We ran RPBE on r2SCAN geometries on vacancy-mediated migration of Li in zirconium nitride (space group Fm-3m) (Zr-substitutional, in a pair with V_Zr, rich limits at Δμi = 0 or zero vacancy formation energy, whichever is reached first, without other compounds) (remark: the same calculation in r2SCAN missed its lab check; diffusion in real samples may be far faster) and found that its activation energy of diffusion with equilibrium vacancies (Zr-rich) is 5.12 eV and its activation energy of diffusion with equilibrium vacancies (N-rich) is 3.15 eV.
When vacancy-mediated migration of La in iridium (space group Fm-3m) (Ir-site substitutional–vacancy pair, vacancy also on the Ir site) is calculated with optB86b-vdW on r2SCAN geometries (remark: the same calculation in r2SCAN missed its lab check on differences between solutes; may not be converged with the cell's size), the activation energy of diffusion with equilibrium vacancies is 3.15 eV and the activation energy of diffusion at a fixed vacancy concentration is 1.39 eV.
We ran RPBE on r2SCAN geometries on vacancy-mediated migration of Sn in titanium disilicide (space group Fddd) (Si-site species + V_Si pair, cell setting a < b < c, chemical-potential range cut off by elemental precipitation or spontaneous vacancies, stability against other compounds not imposed) (remark: the same calculation in r2SCAN missed its lab check; diffusion in real samples may be far faster) and found that its activation energy of diffusion with equilibrium vacancies (Ti-rich) is 2.03 eV and its activation energy of diffusion with equilibrium vacancies (Si-rich) is 2.80 eV.
When vacancy-mediated migration of Ag in Ti2AlC (space group P63/mmc) (Al-site substitutional–vacancy pair, vacancy also on the Al site) is calculated with r2SCAN (remark: this method missed its lab check; diffusion in real samples may be far faster), the activation energy of diffusion with equilibrium vacancies (against bulk Al) is 3.79 eV.
When vacancy-mediated migration of Ag in tantalum carbide (space group Fm-3m) (Ta-substitutional, in a pair with V_Ta, rich limits at Δμi = 0 or zero vacancy formation energy, whichever is reached first, without other compounds) is calculated with RPBE on r2SCAN geometries (remark: the same calculation in r2SCAN missed its lab check; diffusion in real samples may be far faster), the activation energy of diffusion with equilibrium vacancies (Ta-rich) is 6.89 eV and the activation energy of diffusion with equilibrium vacancies (C-rich) is 6.47 eV.
When vacancy-mediated migration of In in scandium trialuminide (space group Pm-3m) (Al-substitutional, in a pair with V_Al, rich limits at Δμi = 0 or zero vacancy formation energy, whichever is reached first, without other compounds) is calculated with r2SCAN (remark: this method missed its lab check; diffusion in real samples may be far faster), the activation energy of diffusion with equilibrium vacancies (Al-rich) is 2.47 eV and the activation energy of diffusion with equilibrium vacancies (Sc-rich) is 1.82 eV.
We ran PBEsol on r2SCAN geometries on vacancy-mediated migration of Cu in zirconium (space group P63/mmc) (Zr-site substitutional–vacancy pair, vacancy also on the Zr site) (remark: the same calculation in r2SCAN missed its lab check on differences between solutes) and found that its activation energy of diffusion with equilibrium vacancies is 2.97 eV and its activation energy of diffusion at a fixed vacancy concentration is 0.80 eV.
We ran PBEsol on r2SCAN geometries on vacancy-mediated migration of Ag in tantalum nitride (space group P-6m2) (N-substitutional, in a pair with V_N, rich limits at Δμi = 0 or zero vacancy formation energy, whichever is reached first, without other compounds) (remark: the same calculation in r2SCAN missed its lab check; may not be converged with the cell's size; an upper bound; diffusion in real samples may be far faster) and found that its activation energy of diffusion with equilibrium vacancies (Ta-rich) is 4.88 eV and its activation energy of diffusion with equilibrium vacancies (N-rich) is 7.55 eV.
When vacancy-mediated migration of Ru in Ti2CN (space group I41/amd) (ordered alloy, substitutional on the Ti site, paired with a Ti vacancy) is calculated with optB86b-vdW on r2SCAN geometries (remark: the same calculation in r2SCAN missed its lab check; diffusion in real samples may be far faster), the activation energy of diffusion with equilibrium vacancies (against bulk Ti) is 9.66 eV.
We ran optB86b-vdW on r2SCAN geometries on vacancy-mediated migration of Ni in ruthenium (space group P63/mmc) (Ru-site substitutional–vacancy pair, vacancy also on the Ru site) (remark: the same calculation in r2SCAN missed its lab check on differences between solutes) and found that its activation energy of diffusion with equilibrium vacancies is 4.81 eV and its activation energy of diffusion at a fixed vacancy concentration is 1.88 eV.
When vacancy-mediated migration of Ga in copper dialuminide (space group I4/mcm) (Al-substitutional, in a pair with V_Al, rich limits at Δμi = 0 or zero vacancy formation energy, whichever is reached first, without other compounds) is calculated with r2SCAN (remark: this method missed its lab check; an upper bound; diffusion in real samples may be far faster), the activation energy of diffusion with equilibrium vacancies (Cu-rich) is 1.66 eV and the activation energy of diffusion with equilibrium vacancies (Al-rich) is 1.90 eV.
We ran PBEsol on r2SCAN geometries on Mo diffusion via vacancies in molybdenum (space group Im-3m) (host-atom diffusion) and found that its activation energy of diffusion with equilibrium vacancies is 4.21 eV.
We ran optB86b-vdW on r2SCAN geometries on vacancy-mediated migration of Ni in pentatitanium trisilicide (space group P63/mcm) (Ti-substitutional, in a pair with V_Ti, rich limits at Δμi = 0 or zero vacancy formation energy, whichever is reached first, without other compounds) (remark: the same calculation in r2SCAN missed its lab check; a lower electronic state may exist; diffusion in real samples may be far faster) and found that its activation energy of diffusion with equilibrium vacancies (Ti-rich) is 5.16 eV and its activation energy of diffusion with equilibrium vacancies (Si-rich) is 3.92 eV.
When vacancy-mediated migration of Mo in diniobium nitride (space group P-31m) (Nb-substitutional, in a pair with V_Nb, rich limits at Δμi = 0 or zero vacancy formation energy, whichever is reached first, without other compounds) is calculated with optB86b-vdW on r2SCAN geometries (remark: the same calculation in r2SCAN missed its lab check; a lower path may be missing; diffusion in real samples may be far faster), the activation energy of diffusion with equilibrium vacancies (Nb-rich) is 6.14 eV and the activation energy of diffusion with equilibrium vacancies (N-rich) is 4.56 eV.
When Ag migration by the vacancy mechanism in TiC (space group Fm-3m) (on Ti's site, paired with a vacancy of Ti, rich limits set by the pure elements or spontaneous vacancies, ignoring other compounds) is calculated with RPBE on r2SCAN geometries (remark: the same calculation in r2SCAN missed its lab check; a lower path may be missing; diffusion in real samples may be far faster), the activation energy of diffusion with equilibrium vacancies (Ti-rich) is 7.24 eV and the activation energy of diffusion with equilibrium vacancies (C-rich) is 6.74 eV.
We ran optB86b-vdW on r2SCAN geometries on vacancy-mediated migration of Ru in hafnium nitride (space group Fm-3m) (N-substitutional, in a pair with V_N, rich limits at Δμi = 0 or zero vacancy formation energy, whichever is reached first, without other compounds) (remark: the same calculation in r2SCAN missed its lab check; diffusion in real samples may be far faster) and found that its activation energy of diffusion with equilibrium vacancies (Hf-rich) is 3.10 eV and its activation energy of diffusion with equilibrium vacancies (N-rich) is 4.76 eV.
When vacancy-mediated migration of Cu in rhodium (space group Fm-3m) (Rh-site substitutional–vacancy pair, vacancy also on the Rh site) is calculated with optB86b-vdW on r2SCAN geometries (remark: the same calculation in r2SCAN missed its lab check on differences between solutes), the activation energy of diffusion with equilibrium vacancies is 3.67 eV and the activation energy of diffusion at a fixed vacancy concentration is 1.63 eV.
When vacancy-mediated migration of Co in osmium (space group P63/mmc) (Os-site substitutional–vacancy pair, vacancy also on the Os site) is calculated with r2SCAN (remark: this method missed its lab check on differences between solutes), the activation energy of diffusion with equilibrium vacancies is 5.98 eV and the activation energy of diffusion at a fixed vacancy concentration is 2.71 eV.
When vacancy-mediated migration of Si in dimolybdenum nitride (space group I41/amd) (Mo-substitutional, in a pair with V_Mo, rich limits at Δμi = 0 or zero vacancy formation energy, whichever is reached first, without other compounds) is calculated with PBEsol on r2SCAN geometries (remark: the same calculation in r2SCAN missed its lab check; the host's order may not be its lowest; the perfect host can distort, which makes this less sure; may not be converged with the cell's size; diffusion in real samples may be far faster), the activation energy of diffusion with equilibrium vacancies (Mo-rich) is 2.75 eV and the activation energy of diffusion with equilibrium vacancies (N-rich) is 2.45 eV.
We ran optB86b-vdW on r2SCAN geometries on vacancy-mediated migration of Mo in niobium nitride (space group P-6m2) (Nb-substitutional, in a pair with V_Nb, rich limits at Δμi = 0 or zero vacancy formation energy, whichever is reached first, without other compounds) (remark: the same calculation in r2SCAN missed its lab check; diffusion in real samples may be far faster) and found that its activation energy of diffusion with equilibrium vacancies (Nb-rich) is 6.85 eV and its activation energy of diffusion with equilibrium vacancies (N-rich) is 4.18 eV.
We ran r2SCAN on vacancy-mediated migration of Pt in ruthenium aluminide (space group Pm-3m) (Al-substitutional, in a pair with V_Al, rich limits at Δμi = 0 or zero vacancy formation energy, whichever is reached first, without other compounds) (remark: this method missed its lab check; a lower, disordered structure isn't counted; a structure wasn't relaxed in its final electronic state; an upper bound; the vacancy wasn't relaxed in its final electronic state; diffusion in real samples may be far faster) and found that its activation energy of diffusion with equilibrium vacancies (Ru-rich) is 5.26 eV and its activation energy of diffusion with equilibrium vacancies (Al-rich) is 6.68 eV.
We ran optB86b-vdW on r2SCAN geometries on Mn migration by the vacancy mechanism in NiAl (space group Pm-3m) (on Ni's site, paired with a vacancy of Ni, rich limits set by the pure elements or spontaneous vacancies, ignoring other compounds) (remark: the same calculation in r2SCAN missed its lab check; an upper bound; diffusion in real samples may be far faster) and found that its activation energy of diffusion with equilibrium vacancies (Ni-rich) is 3.55 eV and its activation energy of diffusion with equilibrium vacancies (Al-rich) is 2.49 eV.
When Ag migration by the vacancy mechanism in CoSi2 (space group Fm-3m) (on Co's site, paired with a vacancy of Co, rich limits set by the pure elements or spontaneous vacancies, ignoring other compounds) is calculated with PBEsol on r2SCAN geometries (remark: the same calculation in r2SCAN missed its lab check; an upper bound; diffusion in real samples may be far faster), the activation energy of diffusion with equilibrium vacancies (Co-rich) is 4.52 eV and the activation energy of diffusion with equilibrium vacancies (Si-rich) is 2.78 eV.
We ran PBEsol on r2SCAN geometries on vacancy-mediated migration of W in molybdenum mononitride (space group Pnma) (substituting for Mo, with an Mo vacancy partner, cell setting b < c < a, rich conditions bounded by the elemental phases or by spontaneous vacancy formation, other compounds neglected) (remark: the same calculation in r2SCAN missed its lab check; the perfect host can distort, which makes this less sure; diffusion in real samples may be far faster) and found that its activation energy of diffusion with equilibrium vacancies (Mo-rich) is 4.05 eV and its activation energy of diffusion with equilibrium vacancies (N-rich) is 2.98 eV.
When vacancy-mediated migration of Mn in tungsten carbide (space group P-6m2) (W-substitutional, in a pair with V_W, rich limits at Δμi = 0 or zero vacancy formation energy, whichever is reached first, without other compounds) is calculated with r2SCAN (remark: this method missed its lab check; diffusion in real samples may be far faster), the activation energy of diffusion with equilibrium vacancies (W-rich) is 9.94 eV and the activation energy of diffusion with equilibrium vacancies (C-rich) is 9.48 eV.
When vacancy-mediated migration of Al in tantalum hemicarbide (space group P-3m1) (Ta-substitutional, in a pair with V_Ta, rich limits at Δμi = 0 or zero vacancy formation energy, whichever is reached first, without other compounds) is calculated with RPBE on r2SCAN geometries (remark: the same calculation in r2SCAN missed its lab check; diffusion in real samples may be far faster), the activation energy of diffusion with equilibrium vacancies (Ta-rich) is 7.91 eV and the activation energy of diffusion with equilibrium vacancies (C-rich) is 6.92 eV.
We ran RPBE on r2SCAN geometries on vacancy-mediated migration of Al in iridium oxide (space group P42/mnm) (Ir-substitutional, in a pair with V_Ir, rich limits at Δμi = 0 or zero vacancy formation energy, whichever is reached first, without other compounds) (remark: the same calculation in r2SCAN missed its lab check; diffusion in real samples may be far faster) and found that its activation energy of diffusion with equilibrium vacancies (Ir-rich) is 6.32 eV and its activation energy of diffusion with equilibrium vacancies (O-rich) is 4.49 eV.
We ran optB86b-vdW on r2SCAN geometries on vacancy-mediated migration of W in niobium (space group Im-3m) (Nb-site substitutional–vacancy pair, vacancy also on the Nb site) (remark: the same calculation in r2SCAN missed its lab check on differences between solutes) and found that its activation energy of diffusion with equilibrium vacancies is 4.10 eV and its activation energy of diffusion at a fixed vacancy concentration is 1.30 eV.
When vacancy-mediated migration of Na in tantalum (space group Im-3m) (Ta-site substitutional–vacancy pair, vacancy also on the Ta site) is calculated with PBEsol on r2SCAN geometries (remark: the same calculation in r2SCAN missed its lab check on differences between solutes), the activation energy of diffusion with equilibrium vacancies is 3.54 eV and the activation energy of diffusion at a fixed vacancy concentration is 0.26 eV.
When vacancy-mediated migration of Co in RuTi (space group Pm-3m) (Ru-substitutional, in a pair with V_Ru, rich limits at Δμi = 0 or zero vacancy formation energy, whichever is reached first, without other compounds) is calculated with optB86b-vdW on r2SCAN geometries (remark: the same calculation in r2SCAN missed its lab check; an upper bound; diffusion in real samples may be far faster), the activation energy of diffusion with equilibrium vacancies (Ru-rich) is 6.58 eV and the activation energy of diffusion with equilibrium vacancies (Ti-rich) is 5.05 eV.
When vacancy-mediated migration of Mo in Ti2AlN (space group P63/mmc) (Al-site substitutional–vacancy pair, vacancy also on the Al site) is calculated with PBEsol on r2SCAN geometries (remark: the same calculation in r2SCAN missed its lab check; diffusion in real samples may be far faster), the activation energy of diffusion with equilibrium vacancies (against bulk Al) is 4.05 eV.
When vacancy-mediated migration of Ru in Nb4N3 (space group I4/mmm) (Nb-substitutional, in a pair with V_Nb, rich limits at Δμi = 0 or zero vacancy formation energy, whichever is reached first, without other compounds) is calculated with PBEsol on r2SCAN geometries (remark: the same calculation in r2SCAN missed its lab check; diffusion in real samples may be far faster), the activation energy of diffusion with equilibrium vacancies (Nb-rich) is 5.30 eV and the activation energy of diffusion with equilibrium vacancies (N-rich) is 3.26 eV.